Calculated properties

* BaCa4Te3Se2 (Cm), +2.4% biaxial strain in the (010) plane, other dimensions held: PET-OMat-S (machine-learned potential) E<sub>strained</sub> − E<sub>unstrained</sub> 9.687 meV/atom, average in-plane normal stress (+ tensile, − compressive) 1.894 GPa